First-principles data

DFT-HSE06 predicts that ZrSi (C2/c) has a calculated band gap of 0.0 eV. In the lab, ZrSi (phase not stated) shows a band gap of 0 eV (metallic, no gap). PET-MAD-S 1.6 (machine-learned potential) gives AuIn2Sc3 (P4/mmm, tetragonal) a shear modulus (Hill average) of 31.33 GPa, a Young's modulus (Hill average) of 81.45 GPa, an elastic constant C11 of 97.93 GPa, an elastic constant C12 of 40.21 GPa, an elastic constant C13 of 61.32 GPa and an elastic constant C33 of 91.55 GPa. WC predicts that FeNi4Zr (F-43m, cubic) has a density of states within about 0.4 eV of the Fermi level of 1.150 states/eV per atom, a spin polarisation near the Fermi level of -57.71 % and a largest spin moment on one atom of 2.726 μB. EAM (force field) gives MgNiTi(1 0 0) surface (P4/nmm, tetragonal) (6.0 Å film) a surface energy of 1.1 J/m2. DFT-r2SCAN gives the point defect V_Se^{×} in Ge2SeSn2Te3 (R3m, rhombohedral) (32-atom cell) a calculated widest gap near the Fermi level of 0.296 eV. r2SCAN+SOC gives the point defect Pd_Ag in AgInZr2 (P4/mmm, tetragonal) (1 in 8) a density of states within about 0.4 eV of the Fermi level of 0.752 states/eV per atom. r2SCAN+rVV10 predicts that a neutral S vacancy (next to 1 Ag and 3 Ni) in Ni6AgS8 (R-3) (30-atom cell) has a density of states within about 0.4 eV of the Fermi level of 0.539 states/eV per atom. PBEsol+D3 gives a sheet of InGa3Se3S (Pm) (2 layers) (remark: doubtful) an ionization energy of 5.3 eV. PET-OMat-S (machine-learned potential) predicts that the point defect V_Li^{×} (next to 4 Li and 4 Mg) in Li2MgSi (F-43m, cubic) (64-atom cell, from the pure elements) has a formation energy of -0.1 eV. DFT-PBEsol predicts that monoclinic MoO4Rb2 (remark: doubtful: it relaxed to a cell whose proportions differ from the given one's by over 8%) has a calculated widest gap near the Fermi level of 4.399 eV and a calculated gap between filled and empty levels of 4.399 eV. SOGGA gives a sheet of HfSe8TaTi2 (C2/m, monoclinic) (2 layers) a density of states within about 0.2 eV of the Fermi level of 0.410 states/eV per atom. DFT-r2SCAN predicts that Pt8Sn(1 1 0) surface (I4/mmm, tetragonal) (11.8 Å film) has a surface energy of 2.0 J/m2. DFT-HSE06 gives Sc3SiTe5Y2 (C2/m, monoclinic) a density of states within about 0.4 eV of the Fermi level of 0.245 states/eV per atom. DFT-HSE06 gives Co substituting for Zr in ZrGeO4 (I41/a) (10% Co) a lattice constant a of 4.843 Å, a lattice constant c of 10.54 Å, a mean distance from the doped site to its 8 nearest neighbours of 2.142 Å and a change in volume per atom of -0.899 %. OFR2 gives a neutral Te vacancy (site 2 of 4) in NbW3Se4Te4 (Pm) (24-atom cell, from the pure elements) (remark: doubtful: it includes the strain energy of another functional's geometry) a formation energy of 2.8 eV. r2SCAN-L gives Hf2ScZr4 (R-3m, rhombohedral) (remark: doubtful: it includes the strain energy of another functional's geometry) a formation energy of 0.0 eV/atom. HSE03+SOC gives the point defect B_C (site 5 of 6) in C6Si3Ta2Ti (P3m1, trigonal) (1 in 18) a density of states within about 0.4 eV of the Fermi level of 0.258 states/eV per atom. r2SCAN+SOC gives a neutral H interstitial in VNbCSn (P-3m1) (32-atom cell, from the pure elements) a formation energy of 0.8 eV. DFT-r2SCAN gives Bi substituting for Ca in Ca2Al2O5 (Ima2) (1 in 8) a calculated widest gap near the Fermi level of 2.220 eV and a calculated gap between filled and empty levels of 1.149 eV. DFT-r2SCAN predicts that Dy3PdIn5 (P-62m) has a volume of 25 Å³/atom. HISS gives the point defect Pd_Pt in CuIn4Pt2 (R-3m, rhombohedral) (1 in 8) a density of states within about 0.4 eV of the Fermi level of 0.368 states/eV per atom. r2SCAN+SOC predicts that the point defect H_i^{×} in InPt3 (C2/m, monoclinic) (32-atom cell, In-rich) has a formation energy of 0.4 eV. DFT-HSE06 predicts that the point defect Mg_Al (site 2 of 2) in AlGa2N3 (Pm, monoclinic) (1 in 8) (remark: doubtful: it includes the strain energy of another functional's geometry) has a substitution energy of 3.9 eV. DFT-PBEsol predicts that a (001) film of ClNdTe (about 8 Å thick, with Se for the outermost Te) has a net magnetic moment of 1.0 μB/atom. DFT-r2SCAN gives Co6MnMo (Amm2, orthorhombic) (remark: doubtful) a net magnetic moment of 1.2 μB/atom. DFT-PBEsol gives Al5As3Ga2P4 (R3m, rhombohedral) (remark: doubtful: it relaxed to a cell whose proportions differ from the given one's by over 8%) a calculated widest gap near the Fermi level of 1.061 eV and a calculated gap between filled and empty levels of 1.061 eV. DFT-PBEsol gives stannite CdCu2SiTe4(1 0 0) surface (I-42m, tetragonal) (9.1 Å film) a mean distance to the nearest neighbour of 2.510 Å, a distance between the film's outermost nuclei of 9.348 Å and a shortest distance between two atoms of 2.411 Å. r2SCAN+rVV10 gives the point defect N_i^{×} in CuIn4 (C2/m, monoclinic) (30-atom cell, In-rich) (remark: doubtful: it includes the strain energy of another functional's geometry) a formation energy of 0.9 eV. DFT-r2SCAN gives Ag2BaMgO8V2 (P-3, trigonal) a formation energy of -2.4 eV/atom. DFT-r2SCAN gives the point defect Ag_Nb in cubic Laves phase Cr2Nb (1 in 8) a lattice constant a of 6.898 Å, a mean distance from the doped site to its 16 nearest neighbours of 2.875 Å and a change in volume per atom of -0.663 %. HSE12s predicts that a (0001) film of NiCu2Al2 (about 10 Å thick (on the ordered crystal's own axes), with Mn for the outermost Al) has a density of states within about 0.2 eV of the Fermi level of 0.473 states/eV per atom, a spin polarisation near the Fermi level of -43.89 % and a largest spin moment on one atom of 4.341 μB. r2SCAN+rVV10 predicts that C7Sn (P-43m, cubic) (remark: doubtful: it includes the strain energy of another functional's geometry) has a formation energy of 1.3 eV/atom.